DFT results

the reaction Re(NH2)(g) + e⁻ → Re⁺(g) + NH2(g) + 2e⁻ was studied in ωB97M-V//ωB97X-D3(BJ) (remark: not checked against measurements; unsure, as CCSD(T) disagrees), where its thermochemical threshold Eth(0 K) equals 10.60 eV.
Within RPBE//rev-vdW-DF2, C2H2(ads) → CHC(ads) + H(ads) on the Ir(211) surface (remark: not checked against measurements) is found to have a ΔE of reaction with adsorbates at infinite separation of -0.38 eV.